| Formula | Symmetry | System | Theory | Remark | Result |
|---|---|---|---|---|---|
| corundum (aluminium oxide) | - | Fe substituting for Al (FeAl), zero charge, 5 unpaired e⁻, directional avg. | r2SCAN + T-matrix and Boltzmann transport | this method missed its lab check; leaves out scattering by the defect's spin or reorientation | defect concentration for a 10% reduction in lattice thermal conductivity at 300 K 7.4e+19 cm⁻³ |
| zinc-blende InAs | F-43m | Mg on In's site, charge -1, no free-carrier scattering | PBEsol (partly with r2SCAN force constants) + T-matrix and Boltzmann transport | the same calculation in r2SCAN missed its lab check on dopants that give free carriers; the defect's scattering is probably a little low; the change in the bonds probably reaches beyond the atoms calculated; the host's gap nearly or wholly closes in this functional | defect concentration for a 10% reduction in lattice thermal conductivity at 300 K 2.1e+19 cm⁻³; defect concentration for a 50% reduction in lattice thermal conductivity at 300 K 3.6e+20 cm⁻³ |
| zinc-blende GaP | F-43m | O on P's site, charge +1, no free-carrier scattering | r2SCAN + T-matrix and Boltzmann transport | this method missed its lab check on dopants that give free carriers; the defect's scattering is probably a little low | defect concentration for a 10% reduction in lattice thermal conductivity at 300 K 8.2e+17 cm⁻³; defect concentration for a 50% reduction in lattice thermal conductivity at 300 K 2.7e+19 cm⁻³ |
| zincblende aluminum monophosphide | F-43m, #216 | Ga substituting for Al (GaAl), uncharged | r2SCAN + T-matrix and Boltzmann transport | this method missed its lab check | defect concentration for a 10% reduction in lattice thermal conductivity at 300 K 1.1e+19 cm⁻³; defect concentration for a 50% reduction in lattice thermal conductivity at 300 K 1.6e+20 cm⁻³ |
| periclase (magnesium monoxide) | - | Er substituting for Mg (ErMg), charge state +1, free-carrier scattering neglected | r2SCAN + T-matrix and Boltzmann transport | this method missed its lab check on dopants that give free carriers; the defect's scattering is probably a little low | defect concentration for a 10% reduction in lattice thermal conductivity at 300 K 1.8e+19 cm⁻³; defect concentration for a 50% reduction in lattice thermal conductivity at 300 K 2.7e+20 cm⁻³ |
| diamond-cubic germanium | Fd-3m, #227 | Si substitutional (SiGe), uncharged | r2SCAN + T-matrix and Boltzmann transport | this method missed its lab check | defect concentration for a 10% reduction in lattice thermal conductivity at 300 K 8.3e+19 cm⁻³ |
| rhombohedral ZnInGaO4 (IGZO) | R3m, #160 | vacancy on the O sublattice, direction-averaged, ordered crystal model, O site in a 1 Zn/3 In coordination shell, defect charge q = +2, phonon-electron scattering omitted | PBEsol (partly with r2SCAN force constants) + T-matrix and Boltzmann transport | the same calculation in r2SCAN missed its lab check on dopants that give free carriers; the defect's scattering is probably a little low; the real, disordered material conducts heat much less well; a lower structure may have been missed; this charge state may not be the stable one | defect concentration for a 10% reduction in lattice thermal conductivity at 300 K 4.2e+19 cm⁻³; defect concentration for a 50% reduction in lattice thermal conductivity at 300 K 8.2e+20 cm⁻³ |
| beta-Ga2O3 | C2/m | vacancy on O's site, threefold (two octahedral Ga neighbors) O site, neutral, averaged over directions | PBEsol (partly with r2SCAN force constants) + T-matrix and Boltzmann transport | the same calculation in r2SCAN missed its lab check; a lower structure may have been missed; this charge state may not be the stable one | defect concentration for a 10% reduction in lattice thermal conductivity at 300 K 3.2e+19 cm⁻³; defect concentration for a 50% reduction in lattice thermal conductivity at 300 K 6.9e+20 cm⁻³ |
| zincblende boron monophosphide | F-43m, #216 | Si interstitial defect (Si_{i}), uncharged | HSE06 (partly with r2SCAN force constants) + T-matrix and Boltzmann transport | the same calculation in r2SCAN missed its lab check; from a small supercell, whose images affect the defect strongly | defect concentration for a 10% reduction in lattice thermal conductivity at 300 K 1.7e+18 cm⁻³; defect concentration for a 50% reduction in lattice thermal conductivity at 300 K 3.3e+19 cm⁻³ |
| zincblende gallium monoarsenide | - | Sb substituting for As (SbAs), uncharged | r2SCAN + T-matrix and Boltzmann transport | this method missed its lab check | defect concentration for a 10% reduction in lattice thermal conductivity at 300 K 4.5e+19 cm⁻³; defect concentration for a 50% reduction in lattice thermal conductivity at 300 K 7.8e+20 cm⁻³ |
| zincblende aluminium antimonide | - | Be substituting for Al (BeAl), charge state -1, free-carrier scattering neglected | PBEsol (partly with r2SCAN force constants) + T-matrix and Boltzmann transport | the same calculation in r2SCAN missed its lab check on dopants that give free carriers; the defect's scattering is probably a little low | defect concentration for a 10% reduction in lattice thermal conductivity at 300 K 5.3e+19 cm⁻³; defect concentration for a 50% reduction in lattice thermal conductivity at 300 K 1e+21 cm⁻³ |
| wurtzite zinc monoxide | P63mc, #186 | Li substituting for Zn (LiZn), defects of charge -1, no scattering by free electrons or holes, mean over crystal directions | PBEsol (partly with r2SCAN force constants) + T-matrix and Boltzmann transport | the same calculation in r2SCAN missed its lab check on dopants that give free carriers; the defect's scattering is probably a little low | defect concentration for a 10% reduction in lattice thermal conductivity at 300 K 4.8e+19 cm⁻³; defect concentration for a 50% reduction in lattice thermal conductivity at 300 K 6.4e+20 cm⁻³ |
| zincblende indium monophosphide | F-43m, #216 | Cu substituting for In (CuIn), charge state -2, free-carrier scattering neglected | PBEsol (partly with r2SCAN force constants) + T-matrix and Boltzmann transport | the same calculation in r2SCAN missed its lab check on dopants that give free carriers; the defect's scattering is probably a little low; the change in the bonds probably reaches beyond the atoms calculated | defect concentration for a 10% reduction in lattice thermal conductivity at 300 K 1.2e+19 cm⁻³; defect concentration for a 50% reduction in lattice thermal conductivity at 300 K 2e+20 cm⁻³ |
| c-boron nitride | - | F interstitial defect (F_{i}), charge state +1, free-carrier scattering neglected | PBEsol (partly with r2SCAN force constants) + T-matrix and Boltzmann transport | the same calculation in r2SCAN missed its lab check on dopants that give free carriers; the defect's scattering is probably a little low; from a small supercell, whose images affect the defect strongly | defect concentration for a 10% reduction in lattice thermal conductivity at 300 K 8.5e+18 cm⁻³; defect concentration for a 50% reduction in lattice thermal conductivity at 300 K 1.3e+20 cm⁻³ |
| cubic diamond (carbon) | - | Cd substitutional (CdC), charge state -2, free-carrier scattering neglected | HSE06 (partly with r2SCAN force constants) + T-matrix and Boltzmann transport | the same calculation in r2SCAN missed its lab check on dopants that give free carriers; from a small supercell, whose images affect the defect strongly | defect concentration for a 10% reduction in lattice thermal conductivity at 300 K 1.1e+18 cm⁻³; defect concentration for a 50% reduction in lattice thermal conductivity at 300 K 1.7e+19 cm⁻³ |
| 4H-carborundum | P63mc, #186 | Sb substituting for C (SbC), 4H, hexagonal carbon site, +1 charge state, electron-phonon scattering neglected, isotropic average | r2SCAN + T-matrix and Boltzmann transport | this method missed its lab check on dopants that give free carriers; the defect's scattering is probably a little low | defect concentration for a 10% reduction in lattice thermal conductivity at 300 K 1.1e+18 cm⁻³; defect concentration for a 50% reduction in lattice thermal conductivity at 300 K 3.6e+19 cm⁻³ |
| β-trisilicon tetranitride | - | In substituting for Si (InSi), orientationally averaged, -3 charge state, In displaced on relaxation into an interstitial–vacancy-like pair, without phonon–carrier scattering | HSE06 (partly with r2SCAN force constants) + T-matrix and Boltzmann transport | the same calculation in r2SCAN missed its lab check on dopants that give free carriers; the defect's scattering is probably a little low; this method makes the pure crystal's conductivity far too high; a defect's relative effect may be much too large | defect concentration for a 10% reduction in lattice thermal conductivity at 300 K 2e+18 cm⁻³; defect concentration for a 50% reduction in lattice thermal conductivity at 300 K 3e+19 cm⁻³ |
| zincblende aluminium arsenide | F-43m, #216 | Hf substituting for Al (HfAl), charge state +1, free-carrier scattering neglected | r2SCAN + T-matrix and Boltzmann transport | this method missed its lab check on dopants that give free carriers; the defect's scattering is probably a little low | defect concentration for a 10% reduction in lattice thermal conductivity at 300 K 1.5e+18 cm⁻³; defect concentration for a 50% reduction in lattice thermal conductivity at 300 K 2.5e+19 cm⁻³ |
| zincblende GeSi | - | Zn substituting for Ge (ZnGe), ordered cell, defect charge -2, scattering by free carriers not included | r2SCAN + T-matrix and Boltzmann transport | this method missed its lab check on dopants that give free carriers; the real, disordered material conducts heat much less well | defect concentration for a 10% reduction in lattice thermal conductivity at 300 K 2.1e+19 cm⁻³; defect concentration for a 50% reduction in lattice thermal conductivity at 300 K 3.1e+20 cm⁻³ |
| bixbyite In2O3 | Ia-3 | interstitial F, charge -1, no free-carrier scattering | HSE06 (partly with r2SCAN force constants) + T-matrix and Boltzmann transport | the same calculation in r2SCAN missed its lab check on dopants that give free carriers; the defect's scattering is probably a little low | defect concentration for a 10% reduction in lattice thermal conductivity at 300 K 1.9e+20 cm⁻³ |
| monoclinic zirconium oxide | P21/c, #14 | B substituting for Zr (BZr), orientationally averaged, -1 charge state, B displaced on relaxation into an interstitial–vacancy-like pair, without phonon–carrier scattering | r2SCAN + T-matrix and Boltzmann transport | this method missed its lab check on dopants that give free carriers; the defect's scattering is probably a little low; the host's anharmonic force constants fit less well than usual | defect concentration for a 10% reduction in lattice thermal conductivity at 300 K 3.5e+19 cm⁻³; defect concentration for a 50% reduction in lattice thermal conductivity at 300 K 5e+20 cm⁻³ |
| m-hafnium dioxide | - | S substituting for O (SO), 3-fold coordinated O site, q = 0, S off-center after relaxation, orientational average | HSE06 (partly with r2SCAN force constants) + T-matrix and Boltzmann transport | the same calculation in r2SCAN missed its lab check; the host's anharmonic force constants fit less well than usual | defect concentration for a 10% reduction in lattice thermal conductivity at 300 K 5.6e+19 cm⁻³; defect concentration for a 50% reduction in lattice thermal conductivity at 300 K 9.2e+20 cm⁻³ |
| wurtzite aluminium nitride | - | Zr substituting for Al (ZrAl), defects of charge +1, no scattering by free electrons or holes, mean over crystal directions | HSE06 (partly with r2SCAN force constants) + T-matrix and Boltzmann transport | the same calculation in r2SCAN missed its lab check on dopants that give free carriers; the defect's scattering is probably a little low | defect concentration for a 10% reduction in lattice thermal conductivity at 300 K 3.1e+18 cm⁻³; defect concentration for a 50% reduction in lattice thermal conductivity at 300 K 5.9e+19 cm⁻³ |
| diamond cubic elemental silicon | - | Bi substitutional (BiSi), charge state +1, free-carrier scattering neglected | HSE06 (partly with r2SCAN force constants) + T-matrix and Boltzmann transport | the same calculation in r2SCAN missed its lab check on dopants that give free carriers; from a small supercell, whose images affect the defect strongly | defect concentration for a 10% reduction in lattice thermal conductivity at 300 K 1.3e+18 cm⁻³; defect concentration for a 50% reduction in lattice thermal conductivity at 300 K 4.2e+19 cm⁻³ |